Simulation summary

Q: What does HSE give for Cd4Zn6TeS3Se6 (space group Pm) (remark: doubtful: it includes the strain energy of another functional's geometry)?
A: The Cd₂Zn₃S₂Se₃–Cd₂Zn₃Te₂Se₃ mixing energy (R3m endmembers as reference) is -6.581 meV/atom.